First-principles data

[SevenNet-0 (machine-learned potential)] PbRu3O8 [Cmmm, #65]: Hill shear modulus = 56.51 GPa, Young's modulus (Voigt–Reuss–Hill average) = 153.6 GPa